First-principles data

Ru(0001), with a quarter layer of O in hcp hollows (2×2), surface Ru atom (bonded to 9 Ru, and to C of the adsorbate; 1.2 Å below the adsorbate-free surface's top heavy atom; one of 2 alike) beside intact adsorbed MgCp2, coverage 0.99 per nm² by RPBE ΔSCF on r2SCAN+rVV10 geometries (remark: its lab check passed, but had no case like this; partly dissociated, with a bond stretched by over 18%) → core-level Ru 3d5/2 binding energy (from the Fermi level, calibrated to one measured line) 279.63 eV, core-level Ru 3d5/2 binding-energy shift (relative to the substrate's own line) -0.36 eV